* Ga₄N₃Cl₃, 2D form, uniaxial Δa/a_0 = +1%, with a the shortest lattice vector: LDA resulting in-plane strain in the transverse direction -0.402 %
* orthorhombic AuLa₄LiO₈ (space group Cmmm), uniaxial strain ∥ [001]: +4.5%: PBEsol longest Au bond length in the first coordination shell 2.022 Å, mean strain normal to the load axis -0.907 %